Computed values

PtAu3In2 (C2/m) was studied in PET-OMAD-S (machine-learned potential) (remark: doubtful: it relaxed to a cell whose proportions differ from the given one's by over 8%), where its lowest optical phonon at the zone centre (negative if imaginary) equals 32.61 cm⁻¹.

Within hybrid DFT (HSE06), a neutral Nb-on-Rh antisite in NbRhCoGa (I-4m2) (supercell size: 32 atoms, reference: pure elements) (remark: doubtful: it includes the strain energy of another functional's geometry) is found to have a defect formation energy of 2.93 eV.

SrIr2SnSb (P4/nmm) was studied in PET-OMAD-S (machine-learned potential), where its shear modulus (Hill average) equals 35.87 GPa, its Young's modulus (Hill average) equals 97.48 GPa, its elastic constant C11 equals 143.5 GPa, its elastic constant C12 equals 87.41 GPa, its elastic constant C13 equals 102.3 GPa and its elastic constant C33 equals 180.8 GPa.

Ni on the Co site (next to 12 Co) in Ru2RhCo5 (P3m1) (20% Ni doping) was studied in HISS, where its density of states within about 0.4 eV of the Fermi level equals 0.371 states/eV per atom, its spin polarisation near the Fermi level equals -29.59 %, its net spin moment of the cell equals 12.6 μB and its largest spin moment on one atom equals 2.316 μB.

Within rev-vdW-DF2, ordered Ta2Se0.75S0.25 (I4mm) is found to have an energy of formation of -0.50 eV/atom.

Within DFT-PBEsol, Ge on the Ta site in anti-CdI2-type tantalum hemicarbide (1 of 18 replaced) is found to have a substitution energy of 3.21 eV.

A neutral Si vacancy defect (site 2 of 4) in Sn2Si2Ge3 (P1) (42 atoms/cell) was studied in DFT-PBEsol, where its mean outward shift of the defect site's first shell of neighbours equals -0.443 Å and its largest shift of a host atom equals 0.495 Å.

Within PET-OMat-S (machine-learned potential), Ga3Al2N3Sb2 (Cm) is found to have an energy of formation of -0.27 eV/atom.